Calculated properties

formula	space group	functional	formation energy from the elements [eV atom⁻¹]
K₂AgBiI₆ (potassium silver bismuth iodide)	Fm3̄m, #225	DFT-PBEsol	-0.93